Task: estimate the OFR2 result for a (110) slab of ZnV2O6 (space group Amm2) (d_slab = 5.6 Å) (remark: doubtful: it includes the strain energy of another functional's geometry).
Answer: surface energy 0.47 J/m²

Task: estimate the rigid-ion Morse (force field) result for a (100) slab of Li2ZrO3 (space group Cmmm) (d_slab = 8.4 Å).
Answer: surface energy 1.48 J/m²

Q: What does HSE06 give for a (100) slab of Pd3In2As (space group Cmc21) (d_slab = 11.6 Å) (remark: doubtful: it includes the strain energy of another functional's geometry)?
A: The surface energy is 1.07 J/m².

Task: estimate the PBEsol result for the (001) surface of PtPd4Cu4 (space group I4/mmm) (7.4 Å film).
Answer: surface energy 1.89 J/m²

Q: What does MS1 give for the (100) surface of Cu2SnS3 (space group Cmc21) (11.4 Å film) (remark: doubtful: it includes the strain energy of another functional's geometry)?
A: The surface energy is 0.18 J/m².

Q: What does HSE06 give for a (010) slab of Ca3YZr2N6 (space group C2/m) (d_slab = 10.0 Å) (remark: doubtful: it includes the strain energy of another functional's geometry)?
A: The surface energy is 1.96 J/m².

Q: What does HSE06 give for a (110) slab of Co4PdAl5 (space group P4/mmm) (d_slab = 7.9 Å) (remark: doubtful: it includes the strain energy of another functional's geometry)?
A: The surface energy is 2.36 J/m².

Q: What does HSE06 give for the (001) surface of ScRu4Sn6 (space group I-42m) (9.8 Å film) (remark: doubtful: it includes the strain energy of another functional's geometry)?
A: The surface energy is 1.64 J/m².

Q: What does r2SCAN give for a (010) slab of AgCuO2 (space group P21/c) (d_slab = 9.8 Å)?
A: The surface energy is 1.28 J/m².

Task: estimate the EAM (force field) result for a (10-11) slab of TaMo6 (space group R-3m) (d_slab = 7.6 Å).
Answer: surface energy 2.66 J/m²

Task: estimate the PBEsol result for a (11-20) slab of Sc2InS (space group R3m) (d_slab = 8.8 Å).
Answer: surface energy 1.21 J/m²

Task: estimate the PET-OMat-S (machine-learned potential) result for a (11-20) slab of Zr4GeC2As (space group P-6m2) (d_slab = 6.7 Å).
Answer: surface energy 1.77 J/m²

Task: estimate the r2SCAN result for a (001) slab of Sr2SnS3 (space group C2/c) (d_slab = 15.9 Å).
Answer: surface energy 0.44 J/m²

Q: What does PET-OMAD-S (machine-learned potential) give for the (110) surface of NbAlC (space group P4/nmm) (11.1 Å film)?
A: The surface energy is 1.35 J/m².

Task: estimate the r2SCAN+SOC result for a (110) slab of Pt2Pd3Cu (space group P4/mmm) (d_slab = 3.9 Å) (remark: doubtful: it includes the strain energy of another functional's geometry).
Answer: surface energy 1.90 J/m²

Q: What does r2SCAN give for a (101) slab of CrIr (space group P4/mmm) (d_slab = 4.3 Å) (remark: doubtful: the cells may be in different spin or electronic states, so their differences needn't come from the stated change)?
A: The surface energy is 2.39 J/m².

Q: What does TM give for a (010) slab of MoPt2Si2Ge (space group Pmc21) (d_slab = 9.3 Å) (remark: doubtful: it includes the strain energy of another functional's geometry)?
A: The surface energy is 2.90 J/m².

Task: estimate the HISS+SOC result for a (11-20) slab of NiAs-type MgSe (d_slab = 11.5 Å) (remark: doubtful: it includes the strain energy of another functional's geometry).
Answer: surface energy 0.63 J/m²

Task: estimate the r2SCAN result for the (010) surface of Hf2CoAu (space group P21/m) (8.3 Å film).
Answer: surface energy 2.06 J/m²

Task: estimate the PET-OMAD-S (machine-learned potential) result for a (110) slab of In2Ge (space group Fm-3m) (d_slab = 4.8 Å).
Answer: surface energy 0.49 J/m²

Q: What does r2SCAN give for a (11-20) slab of Zr2Sn (space group P63/mmc) (d_slab = 10.0 Å)?
A: The surface energy is 1.40 J/m².

Q: What does PBEsol give for a (010) slab of Sr3Pd2Sn3 (space group C2/m) (d_slab = 7.0 Å)?
A: The surface energy is 1.04 J/m².

Task: estimate the LDA result for the (100) surface of Y2Cu2O5 (space group C2/m) (11.5 Å film) (remark: doubtful: it includes the strain energy of another functional's geometry).
Answer: surface energy 0.94 J/m²

Q: What does WC give for a (001) slab of V3Ru (space group Cmcm) (d_slab = 10.4 Å) (remark: doubtful: it includes the strain energy of another functional's geometry)?
A: The surface energy is 3.20 J/m².

Task: estimate the r2SCAN+rVV10 result for a (001) slab of Rh2Ni3 (space group Immm) (d_slab = 12.8 Å).
Answer: surface energy 2.59 J/m²

Q: What does PET-OMat-S (machine-learned potential) give for a (110) slab of Al2SiS (space group I-42d) (d_slab = 7.8 Å)?
A: The surface energy is 0.70 J/m².

Q: What does PBEsol give for a (010) slab of AuSn3Sb (space group P21/c) (d_slab = 8.9 Å)?
A: The surface energy is 0.45 J/m².

Q: What does r2SCAN give for a (110) slab of Ir5CuAl4 (space group P4/mmm) (d_slab = 6.3 Å)?
A: The surface energy is 2.37 J/m².

Q: What does MACE-MPA-0 (machine-learned potential) give for a (010) slab of NiAu5Cu6 (space group Cmmm) (d_slab = 5.8 Å)?
A: The surface energy is 0.97 J/m².

Task: estimate the AM05 result for a (001) slab of CaMgIn (space group Pnma) (d_slab = 8.7 Å).
Answer: surface energy 0.89 J/m²

Task: estimate the mBEEF result for a (110) slab of Mg8In3 (space group C2/m) (d_slab = 8.1 Å) (remark: doubtful: it includes the strain energy of another functional's geometry).
Answer: surface energy 0.79 J/m²

Q: What does LDA give for a (11-20) slab of YAlCO (space group R-3m) (d_slab = 6.9 Å) (remark: doubtful: it includes the strain energy of another functional's geometry)?
A: The surface energy is 1.98 J/m².